First-principles data

[r²SCAN+D3(BJ)] Mg4Al3GaAs4O4 (P1) (remark: doubtful: it includes the strain energy of another functional's geometry): mixing energy relative to MgGaAsO and MgAlAsO in the Pca21 structure = 0.634 meV per atom